DFT results

* MnH2 (I4/mmm): PBEsol+SOC (remark: not the ground state) density of states within about 0.4 eV of the Fermi energy 0.700 states/eV per atom, highest spin magnetic moment among all atomic sites 2.146 μ_B, maximum absolute m_orb over all atomic sites 0.016 μ_B
* Ru5Pt2Si2Ge2 (P3m1): DFT-r2SCAN density of states within about 0.4 eV of the Fermi energy 0.726 states/eV per atom
* Ge2Sb2Se5 (P-3m1), P-3m1 order with 14% unlike pairs: DFT (LDA) density of states within about 0.4 eV of the Fermi energy 0.195 states/eV per atom
* Cs2MoI3Br3 (P-3m1), -2% biaxial strain in the (0001) plane: LDA+SOC density of states within about 0.4 eV of the Fermi energy 0.465 states/eV per atom, highest spin magnetic moment among all atomic sites 1.760 μ_B, maximum absolute m_orb over all atomic sites 0.154 μ_B
* La3TiSb5 (P63/mcm): DFT-HSE06 (remark: doubtful) density of states within about 0.4 eV of the Fermi energy 0.258 states/eV per atom
* Cr6FeCoB4 (Amm2): DFT-PBEsol density of states within about 0.4 eV of the Fermi energy 0.758 states/eV per atom
* Ta3Mn8Mg (P3m1), on the lattice of Ta3Mn8Zn: DFT-PBEsol density of states within about 0.4 eV of the Fermi energy 1.178 states/eV per atom, spin polarization ratio near the Fermi energy 1.39 %, highest spin magnetic moment among all atomic sites 0.484 μ_B
* USn3 (P4/mmm): DFT (LDA) density of states within about 0.4 eV of the Fermi energy 1.687 states/eV per atom, highest spin magnetic moment among all atomic sites 1.625 μ_B
* CaCdCu4O6 (Pmm2), on the lattice of SrCaCu4O6: DFT-PBEsol density of states within about 0.4 eV of the Fermi energy 0.314 states/eV per atom
* RbTaH6 (Cmme), at 2.5 GPa: rVV10 density of states within about 0.4 eV of the Fermi energy 0.230 states/eV per atom
* Hf8Ru3Pd (P4/mmm): DFT (LDA) density of states within about 0.4 eV of the Fermi energy 0.889 states/eV per atom
* Fe2Co2Cu5Au3 (Cm), -1% biaxial strain in the (001) plane: DFT-HSE06 density of states within about 0.4 eV of the Fermi energy 0.265 states/eV per atom, spin polarization ratio near the Fermi energy -15.29 %, highest spin magnetic moment among all atomic sites 3.248 μ_B
* MoSn2 (P6222): DFT-PBEsol density of states within about 0.4 eV of the Fermi energy 0.489 states/eV per atom
* Ni9ZnBi2 (P4/mmm): r²SCAN+SOC density of states within about 0.4 eV of the Fermi energy 0.636 states/eV per atom, highest spin magnetic moment among all atomic sites 0.519 μ_B, maximum absolute m_orb over all atomic sites 0.033 μ_B
* Ti3Co3RuAl (C2221), +6.75% shear strain between [100] and [010]: DFT-r2SCAN density of states within about 0.4 eV of the Fermi energy 0.402 states/eV per atom, spin polarization ratio near the Fermi energy 76.56 %, highest spin magnetic moment among all atomic sites 1.212 μ_B
* PbSi5Ge6 (P3m1), at 1 GPa: DFT-r2SCAN density of states within about 0.4 eV of the Fermi energy 0.137 states/eV per atom
* Sr6TaO8 (Fm-3m), -3% biaxial strain in the (001) plane: MS-PBEl density of states within about 0.4 eV of the Fermi energy 0.295 states/eV per atom, elastic strain energy 16.94 meV per atom, avg. in-plane stress (+ = tension) -5.080 GPa
* SrNdPd2As2 (Imm2): DFT-PBEsol density of states within about 0.4 eV of the Fermi energy 1.239 states/eV per atom, spin polarization ratio near the Fermi energy 64.22 %, highest spin magnetic moment among all atomic sites 3.197 μ_B
* Ga2Al6P6BiSb (Cm), at 1.5 GPa: DFT-r2SCAN (remark: doubtful: the average over energy may be far from the value at the Fermi level itself, and can even change the other way) density of states within about 0.4 eV of the Fermi energy 0.076 states/eV per atom
* Y2Ag2MgGa2 (P-1), C2/m order: TASK density of states within about 0.4 eV of the Fermi energy 0.454 states/eV per atom
* ZrPt2Ga (P42/mmc): DFT-r2SCAN density of states within about 0.4 eV of the Fermi energy 0.513 states/eV per atom
* Hf5Ge3 (P63/mcm), -1% biaxial strain in the (0001) plane: DFT-PBEsol density of states within about 0.4 eV of the Fermi energy 0.499 states/eV per atom, elastic strain energy 4.508 meV per atom, avg. in-plane stress (+ = tension) -3.799 GPa
* NbW3Se6Te2 (P-6m2): DFT (LDA) density of states within about 0.4 eV of the Fermi energy 0.258 states/eV per atom
* TaWMo2S8 (P3m1): DFT (LDA) density of states within about 0.4 eV of the Fermi energy 0.186 states/eV per atom
* Ti4CoNi3 (P-1), P-1 order with 38% unlike pairs: r²SCAN+rVV10 density of states within about 0.4 eV of the Fermi energy 0.716 states/eV per atom, E_rel (reference: Cm ordering, 50% unlike pairs) -2.253 meV per atom
* Pd2AuTe6 (P-31c): OFR2 density of states within about 0.4 eV of the Fermi energy 0.526 states/eV per atom
* LaTa2Fe3 (P4/mmm), no spin: DFT-PBEsol density of states within about 0.4 eV of the Fermi energy 0.897 states/eV per atom, total energy with respect to the ferromagnetically initialised solution 0.00 meV per Fe atom
* Nb6Co5Cu (Immm): BEEF-vdW density of states within about 0.4 eV of the Fermi energy 0.903 states/eV per atom, spin polarization ratio near the Fermi energy 9.19 %, highest spin magnetic moment among all atomic sites 1.406 μ_B
* NpSn3 (Pm-3m), +4.5% biaxial strain in the (001) plane: DFT-r2SCAN density of states within about 0.4 eV of the Fermi energy 0.784 states/eV per atom, highest spin magnetic moment among all atomic sites 3.980 μ_B, elastic strain energy 21.92 meV per atom, avg. in-plane stress (+ = tension) 2.819 GPa; vs measured: unstrained NpSn3 (AuCu3 type, Pm-3m): ordered moment = 0.29 μB (for Np, from Mössbauer effect, not neutrons)
* Ti3Te4 (P63/m): r²SCAN+SOC density of states within about 0.4 eV of the Fermi energy 0.707 states/eV per atom
* LiAgCu4Ga2S8 (Amm2), at 10 GPa: optB88-vdW density of states within about 0.4 eV of the Fermi energy 0.556 states/eV per atom
* Ti2RhNiAg2Al2 (P4mm): rev-vdW-DF2 density of states within about 0.4 eV of the Fermi energy 0.587 states/eV per atom